Zr2WTiTe8 [No. 12]; r²SCAN+rVV10; shortest distance from Zr to its first shell of neighbours: 2.865 Å; longest distance from Zr to its first shell of neighbours: 2.890 Å
ZrTa2Mo2C5 [C2/m]; r2SCAN; shortest distance from Zr to its first shell of neighbours: 2.271 Å; longest distance from Zr to its first shell of neighbours: 2.299 Å
NaLiMgZrSe4 [No. 10]; HSE06; shortest distance from Zr to its first shell of neighbours: 2.677 Å; longest distance from Zr to its first shell of neighbours: 2.725 Å
ZrIrNiSn [R3m]; PBEsol (remark: doubtful: the cells may differ in a second way, such as a distortion that only some of them made, so their differences needn't come from the stated change); shortest distance from Zr to its first shell of neighbours: 2.741 Å